Simulation summary

* Al2GaSe3 (space group P63/mcm): r2SCAN+D4 ΔEf -0.77 eV/atom